Crystal & System & Theory & Remark & C_Q (e²qQ/h) of ¹⁷O [MHz] \\
\hline
amorphous InGaZnO$_4$ (a-InGaZnO$_4$) & O atom (bonded to 2 In and 1 Zn; 2.87 Å from the defect) at interstitial H (charge -1; as H on metal; nearest metals Zn at 1.8 Å, In at 1.8 Å, In at 2.6 Å, In at 3.2 Å and Ga at 3.3 Å) & LAK on r2SCAN geometries & such values missed their lab check; a learned potential made the glass; usually not the lowest form at this charge; includes a lasting rearrangement of the glass & 3.64 \\